crystal, symmetry, case, method, remark, result
tetragonal DyFe2Ge2(1 0 0) surface, I4/mmm, 4.0-Å-thick slab, DFT-PBE, -, DOS within ~0.2 eV of EF 1.778 states/eV per atom; degree of spin polarisation around EF -60.45 %; maximum local spin moment 4.432 μB
tetragonal CaCo2As2(1 0 0) surface, I4/mmm, 8.0-Å-thick slab, DFT-PBE, -, DOS within ~0.2 eV of EF 0.668 states/eV per atom; maximum local spin moment 0.000 μB
RhCo, -, "(001) film, about 8 Å thick ({10-11} on the underlying hexagonal axes), with Ru for the outermost Co", DFT-PBE, -, DOS within ~0.2 eV of EF 1.546 states/eV per atom; degree of spin polarisation around EF -0.03 %; maximum local spin moment 1.384 μB
tetragonal Ni2CuZn3(1 1 0) surface, P4/mmm, 3.8-Å-thick slab, DFT-PBEsol, doubtful, DOS within ~0.2 eV of EF 0.451 states/eV per atom